Task: estimate the DFT (r2SCAN) result for Sc at the Σ19 symmetric tilt grain boundary of bcc Mo with boundary plane (116) and tilt axis [1-10] (replacing the most tightly squeezed molybdenum atom, one solute atom for every 0.61 nm²) (remark: this method missed its lab check).
Answer: segregation energy from a substitutional site in bulk Mo (negative if bound) 0.66 eV